Calculated properties

| compound | space group | functional | ΔHf [eV atom⁻¹] |
|---|---|---|---|
| RuLa2 | R-3m | r²SCAN+rVV10 | -0.22 |